| Formula | Symmetry | Case | Functional | Remark | Result | observed |
|---|---|---|---|---|---|---|
| Th₂N₂S | P3̄m1 | - | r2SCAN | - | a 4.017 angstrom; lattice parameter c 6.953 angstrom | a = 4.008, c = 6.92 Å (Ce2O2S type, X-ray diffraction) |
| NiAuSnSb | P3m1 | - | MS-B86bl | - | density of states within about 0.4 eV of the Fermi energy 0.437 states/eV per atom | - |
| TaV₂Fe₃ | P4/mmm | neutral vacant vanadium site (Va_{V}), 24-atom simulation cell | HISS | doubtful | density of states within about 0.4 eV of the Fermi energy 0.439 states/eV per atom | - |
| CoPt₂Ni (112̄0) | R3̄m | 8.0 Å thick | HSE06 | - | density of states within about 0.2 eV of the Fermi energy 0.287 states/eV per atom; near-EF spin polarization -41.46 %; highest spin moment of any atom 2.445 Bohr magnetons | - |
| GdBi | Fm-3m | (001) surface, 15.7 Å film | PBEsol | - | workfunction 4.0 eV | - |
| In₄Ga₃BP₈ | P2 | neutral vacant indium site (Va_{In}) (site 2 of 4), 32-atom cell, chemical potentials of the pure elements | PBEsol | doubtful | formation energy 3.7 eV | - |
| Nb5Si3 | P63/mcm | Fe substituting for Si, 1 in 12 | r2SCAN | - | a 7.536 angstrom; lattice parameter c 5.244 angstrom; average distance from the dopant site to its 11 nearest neighbors 2.727 angstrom; volume change per atom -0.312 % | - |
| SrAl2P2 | P63/mmc | Pb substituting for Al, 1 in 12 | PBEsol | doubtful | total magnetization of the cell 0.249 Bohr magnetons; highest spin moment of any atom 0.017 Bohr magnetons | - |
| Ta₃MoAs₄P₄ | Cm | neutral vacant tantalum site (Va_{Ta}) (next to 5 As, 3 P and 3 Ta), 36-atom simulation cell | SCAN+rVV10 | - | density of states within about 0.4 eV of the Fermi energy 0.316 states/eV per atom | - |
| CmCd₃O₄ | Pm3̄m | - | HSE06 | - | mean atomic volume 14 Å3/atom | - |
| TaRhP | Pnma | Sb substituting for P, 1 in 8 | HSEsol | - | density of states within about 0.4 eV of the Fermi energy 0.373 states/eV per atom | - |
| ZrW₂Te₆ | P3̄1m | - | HSE06 | doubtful: it includes the strain energy of another functional's geometry | formation energy -0.2 eV atom⁻¹ | - |
| Cu₂ZnSnS₄ | I4̄2m | - | HSEsol | - | calculated band gap 1.3 eV | - |
| Ru₂GeSi | P2₁ | - | PBEsol | - | formation energy -0.5 eV atom⁻¹ | - |
| Ruddlesden-Popper Ba₂ZrO₄ | I4/mmm | indium incorporated on the zirconium sublattice (In_{Zr}), 1/5 substitution | HSE06 | - | calculated largest Eg near the Fermi energy 4.308 eV; calculated HOMO-LUMO gap 0.541 eV; total magnetization of the cell 1 Bohr magnetons; highest spin moment of any atom 0.364 Bohr magnetons | - |
| YCuP (110) | I4₁md | 6.9 Å thick | r²SCAN+SOC | - | density of states within about 0.2 eV of the Fermi energy 0.425 states/eV per atom | - |